Within rev-vdW-DF2, Al(C₂H₅)F₂ adspecies on the Al termination of Al₃Ta(110) is found to have a change in zero-point energy upon adsorption of 0 eV, a q_Bader(ads) of -0.85 e, a work function change upon adsorption at one adsorbate per 1.4 nm² of 0.15 eV and a wavenumber of the stiffest harmonic adsorbate mode of 2962 cm-1.
Mo((CH3)3CN)2(N(CH3)2)2 adsorbed on Mo(110) was studied in rev-vdW-DF2, where its change in zero-point energy upon adsorption equals -0.04 eV, its q_Bader(ads) equals -1.57 e, its work function change upon adsorption at one adsorbate per 1.75 nm² equals -1.29 eV and its wavenumber of the stiffest harmonic adsorbate mode equals 3067 cm-1.
RuO₄ adsorbed at the Ru/Si-terminated (110) face of CsCl-type RuSi was studied in rev-vdW-DF2, where its change in zero-point energy upon adsorption equals 0.01 eV, its q_Bader(ads) equals -3.76 e, its work function change upon adsorption at one adsorbate per 0.97 nm² equals 0.80 eV and its wavenumber of the stiffest harmonic adsorbate mode equals 626 cm-1.
N2H4 adsorbed on Cu(111) was studied in rev-vdW-DF2, where its change in zero-point energy upon adsorption equals 0.06 eV, its q_Bader(ads) equals 0.11 e, its work function change upon adsorption at one adsorbate per 0.9 nm² equals -0.51 eV and its wavenumber of the stiffest harmonic adsorbate mode equals 3398 cm-1.
AlHCl2 adsorbed on Al/Co-terminated CoAl(110) was studied in rev-vdW-DF2, where its change in zero-point energy upon adsorption equals 0.01 eV, its q_Bader(ads) equals 0.05 e, its work function change upon adsorption at one adsorbate per 0.91 nm² equals 0.63 eV and its wavenumber of the stiffest harmonic adsorbate mode equals 1777 cm-1.
Al(CH3)3 adsorbed on Al/Ni-terminated NiAl(110) was studied in rev-vdW-DF2, where its change in zero-point energy upon adsorption equals 0.03 eV, its q_Bader(ads) equals -0.20 e, its work function change upon adsorption at one adsorbate per 0.94 nm² equals -0.14 eV and its wavenumber of the stiffest harmonic adsorbate mode equals 3011 cm-1.
Within rev-vdW-DF2, Al(2,4-pentanedionato)(CH$_3$)$_2$ adsorbed on the (211) face of Rh (acac: acetylacetonate) (remark: some starts fell apart, so it may be short-lived) is found to have a change in zero-point energy upon adsorption of -0.07 eV, a q_Bader(ads) of 0.42 e, a work function change upon adsorption at one adsorbate per 1.78 nm² of -0.67 eV and a wavenumber of the stiffest harmonic adsorbate mode of 3058 cm-1.
Within rev-vdW-DF2, CH₃C(CH₂)OH on Ru(101̄1) is found to have a change in zero-point energy upon adsorption of -0.02 eV, a q_Bader(ads) of -0.26 e, a work function change upon adsorption at one adsorbate per 0.93 nm² of -0.84 eV and a wavenumber of the stiffest harmonic adsorbate mode of 3425 cm-1.
SiF₂/CoSi₂(110) with mixed Co/Si termination was studied in rev-vdW-DF2, where its change in zero-point energy upon adsorption equals 0.06 eV, its q_Bader(ads) equals 0.08 e, its work function change upon adsorption at one adsorbate per 1.21 nm² equals 0.28 eV and its wavenumber of the stiffest harmonic adsorbate mode equals 857 cm-1.
BH₂Cl on Ni(111) was studied in rev-vdW-DF2, where its change in zero-point energy upon adsorption equals 0.02 eV, its q_Bader(ads) equals -0.32 e, its work function change upon adsorption at one adsorbate per 0.85 nm² equals -0.20 eV and its wavenumber of the stiffest harmonic adsorbate mode equals 1907 cm-1.
Within rev-vdW-DF2, O₃ on Ir(211) (remark: a stray imaginary mode, so a lower structure may lie near; some starts fell apart, so it may be short-lived) is found to have a change in zero-point energy upon adsorption of -0.01 eV, a q_Bader(ads) of -0.73 e, a work function change upon adsorption at one adsorbate per 1.09 nm² of 0.31 eV and a wavenumber of the stiffest harmonic adsorbate mode of 745 cm-1.
Within rev-vdW-DF2, Al(CH3CH(CH2)CH3)2(Me-amd) adsorbed on Al-terminated θ-CuAl2(001) (Me-amd: N,N'-dimethylacetamidinate) is found to have a change in zero-point energy upon adsorption of 0.02 eV, a q_Bader(ads) of -1.67 e, a work function change upon adsorption at one adsorbate per 1.83 nm² of -0.27 eV and a wavenumber of the stiffest harmonic adsorbate mode of 3005 cm-1.
Within rev-vdW-DF2, the Si-terminated TiSi(210) slab (bulk axes b < c < a) with adsorbed cyclic CH₂CH₂CH₂CH₂CHCH is found to have a change in zero-point energy upon adsorption of 0.01 eV, a q_Bader(ads) of -0.06 e, a work function change upon adsorption at one adsorbate per 0.97 nm² of -0.65 eV and a wavenumber of the stiffest harmonic adsorbate mode of 3028 cm-1.
Within rev-vdW-DF2, Al(EtCp) adsorbed on Al-terminated RuAl(100) is found to have a change in zero-point energy upon adsorption of 0.03 eV, a q_Bader(ads) of 0.83 e, a work function change upon adsorption at one adsorbate per 1.07 nm² of -0.58 eV and a wavenumber of the stiffest harmonic adsorbate mode of 3147 cm-1.
Within rev-vdW-DF2, Mo((CH3)3CN)2(N(CH3)2)2 adsorbed on Mo/N-terminated β-Mo2N(001) is found to have a change in zero-point energy upon adsorption of 0.05 eV, a q_Bader(ads) of -1.38 e, a work function change upon adsorption at one adsorbate per 1.62 nm² of -0.96 eV and a wavenumber of the stiffest harmonic adsorbate mode of 3160 cm-1.
CH3CH(CH3)NCCH2 adsorbed on Si-terminated NiSi2(111) was studied in rev-vdW-DF2, where its change in zero-point energy upon adsorption equals 0.06 eV, its q_Bader(ads) equals -1.84 e, its work function change upon adsorption at one adsorbate per 1.15 nm² equals -0.58 eV and its wavenumber of the stiffest harmonic adsorbate mode equals 3020 cm-1.
HCl adspecies on the Si termination of Mo₃Si(110) was studied in rev-vdW-DF2, where its change in zero-point energy upon adsorption equals 0.03 eV, its q_Bader(ads) equals -0.03 e, its work function change upon adsorption at one adsorbate per 1.35 nm² equals -0.05 eV and its wavenumber of the stiffest harmonic adsorbate mode equals 2503 cm-1.
NH₃ on W(110) was studied in rev-vdW-DF2, where its change in zero-point energy upon adsorption equals 0.1 eV, its q_Bader(ads) equals 0.07 e, its work function change upon adsorption at one adsorbate per 1.14 nm² equals -0.75 eV and its wavenumber of the stiffest harmonic adsorbate mode equals 3426 cm-1.
SiClI₃/NiSi(111) with mixed Ni/Si termination was studied in rev-vdW-DF2, where its change in zero-point energy upon adsorption equals 0.01 eV, its q_Bader(ads) equals 0.03 e, its work function change upon adsorption at one adsorbate per 1.16 nm² equals -0.32 eV and its wavenumber of the stiffest harmonic adsorbate mode equals 535 cm-1.
Within rev-vdW-DF2, HCN on the Si-terminated C49-TiSi₂(021) surface (a < c < b) is found to have a change in zero-point energy upon adsorption of 0.07 eV, a q_Bader(ads) of -1.95 e, a work function change upon adsorption at one adsorbate per 1.36 nm² of -0.16 eV and a wavenumber of the stiffest harmonic adsorbate mode of 3010 cm-1.
Within rev-vdW-DF2, cod adsorbed on Si-terminated PtSi(011) (axes b < a < c) (cod: 1,5-cyclooctadiene) is found to have a change in zero-point energy upon adsorption of 0.03 eV, a q_Bader(ads) of -1.07 e, a work function change upon adsorption at one adsorbate per 1.58 nm² of -0.41 eV and a wavenumber of the stiffest harmonic adsorbate mode of 3058 cm-1.
Within rev-vdW-DF2, CoI₂/CoSi(100) with mixed Co/Si termination is found to have a change in zero-point energy upon adsorption of 0.03 eV, a q_Bader(ads) of -0.67 e, a work function change upon adsorption at one adsorbate per 1.17 nm² of 0.14 eV and a wavenumber of the stiffest harmonic adsorbate mode of 265 cm-1.
Rh(C2H4)2Cp adsorbed on Al/Rh-terminated RhAl(110) was studied in rev-vdW-DF2, where its change in zero-point energy upon adsorption equals 0 eV, its q_Bader(ads) equals 0.12 e, its work function change upon adsorption at one adsorbate per 1.77 nm² equals -0.80 eV and its wavenumber of the stiffest harmonic adsorbate mode equals 3151 cm-1.
Within rev-vdW-DF2, CpH adsorbed on Mo/Si-terminated tetragonal MoSi2(110) is found to have a change in zero-point energy upon adsorption of 0.03 eV, a q_Bader(ads) of -1.43 e, a work function change upon adsorption at one adsorbate per 1.25 nm² of -0.36 eV and a wavenumber of the stiffest harmonic adsorbate mode of 3078 cm-1.